Calculated properties

r²SCAN gives rhombohedral Ta4ScC5 in R-3m an average Bader volume per Sc atom of 8.9 Å^3, an average Bader volume per Ta atom of 10.7 Å^3 and an average Bader volume per C atom of 12.3 Å^3. r²SCAN predicts that Pd2Pt3 in I4/mmm has a formation energy per atom of -0.02 eV atom⁻¹. r²SCAN gives tetragonal Pa2N2Po in I4/mmm an interband imaginary permittivity ε″ at 0.5 eV of 13, an interband imaginary permittivity ε″ at 0.75 eV of 8.4, an interband imaginary permittivity ε″ at 1 eV of 7.7, an interband imaginary permittivity ε″ at 1.25 eV of 5.0, an interband imaginary permittivity ε″ at 1.5 eV of 3.4 and an interband imaginary permittivity ε″ at 2 eV of 4.3. r2SCAN+rVV10 gives orthorhombic Bi in Cmmm a CIELAB lightness of 98, a CIELAB a* (+ red, − green) of 0.00, a CIELAB b* of 0.00 and a CIELAB chroma C* of 0.00. r²SCAN gives tetragonal AlCo2Mg in P4/mmm a net magnetization of 0.00 μ_B/atom. r2SCAN+rVV10 gives trigonal HgGeS in P3m1 a hydrostatic pressure coefficient of the energy gap of -367 meV/GPa, a calculated dE_g/d ln V of 8.43 eV, a calculated volume deformation potential of the minimum direct band gap of 2.15 eV and a K of 23.0 GPa. r2SCAN+rVV10 predicts that BaAu2Sb2 in P4/nmm has an antimony 5p occupation number per atom of 3.9 and a band center ε_5p − EF of occupied Sb states of -3.31 eV. r²SCAN gives Ti5RhGa2 in I4/mmm an average net Bader charge per Ti atom of 0.92 e, an average net Bader charge per Rh atom of -2.27 e and an average net Bader charge per Ga atom of -1.15 e. r²SCAN gives orthorhombic Au2Mg5Ba in Immm a shear modulus G of 20.1 GPa, an E of 52.2 GPa, a ν of 0.30, a density ρ of 5.46 g/cm^3, a K of 43.0 GPa and a universal anisotropy factor AU of 0.47. r2SCAN+rVV10 predicts that rhombohedral CdRb2GeBr6 in R-3 has a cell volume per atom of 32.2 Å³ per atom. r²SCAN gives orthorhombic AlGa2Ni5 in Cmmm a reflectance at 450 nm of 47 %, a reflectance at 550 nm of 59 %, a reflectance at 633 nm of 64 % and a reflectance at 650 nm of 65 %. r²SCAN predicts that tetragonal Al2InSc3 in P4/mmm has a shear modulus G of 50.2 GPa, an E of 124 GPa, a ν of 0.24, a density ρ of 4.14 g/cm^3, a K of 78.1 GPa and a universal anisotropy factor AU of 0.95. r2SCAN+rVV10 predicts that orthorhombic Ra4TeSe3 in Pmmm has a formation energy per atom of -2.17 eV atom⁻¹. r²SCAN predicts that CuSe in P63mc has an average net Bader charge per Cu atom of 0.50 e and an average net Bader charge per Se atom of -0.50 e. r²SCAN predicts that orthorhombic GaZn2PtBa in Imm2 has a gallium 4s occupation number per atom of 1.6, a band center ε_4s − EF of occupied Ga states of -6.10 eV, a gallium 4p occupation number per atom of 2.8 and a band center ε_4p − EF of occupied Ga states of -2.76 eV. r2SCAN+rVV10 gives TeF4 in P212121 a me*[001] of 0.77 m0, an electron mass parallel to the b-axis of 2.9 m0 and an a-axis electron effective mass of 5.3 m0. r2SCAN+rVV10 gives rhombohedral GdNaTe2 in R-3m a minimum Gd–Te interatomic distance of 3.11 Å and a minimum Na–Te interatomic distance of 3.22 Å. r²SCAN predicts that Ca2Ni3 in Immm has a calculated VBM–CBM gap of 0.00 eV. r²SCAN predicts that RbCu3Sc2S5 in Cmcm has a formation energy per atom of -1.37 eV atom⁻¹. r²SCAN gives orthorhombic PtZnMgO4 in Imma an a-axis electron effective mass of 0.45 m0, a me*[001] of 0.45 m0 and an electron mass parallel to the b-axis of 0.61 m0. r2SCAN shifted to the HSE06 gap gives orthorhombic La2LiNaS4 in Imma a threshold energy for direct absorption of 1 per micrometer of 3.54 eV, a calculated absorption threshold measured from the band-gap energy of 0.38 eV, a threshold energy for direct absorption of 10 per micrometer of 3.65 eV, an α_direct at λ = 589 nm of 0.00 per μm and a η_max of an ideal 0.5 μm thick solar cell (direct transitions only) of 1.4 %. r²SCAN predicts that monoclinic Ru2CaSrSi4 in Pm has an average Bader volume per Sr atom of 17.5 Å^3, an average Bader volume per Ca atom of 13.6 Å^3, an average Bader volume per Ru atom of 21.7 Å^3 and an average Bader volume per Si atom of 18.7 Å^3. r²SCAN gives Ba2Sr2In2N in I41/amd a slope of ln(magnetic moment) vs. ln(volume) of -1.20 and a K of 30.6 GPa. r²SCAN predicts that orthorhombic PdLa2Si3 in Fmmm has a small-sphere absorption in water over the 400–700 nm range of 13 μm²/μm³ and a small-sphere absorption in water over the 700–1350 nm range of 5.5 μm²/μm³.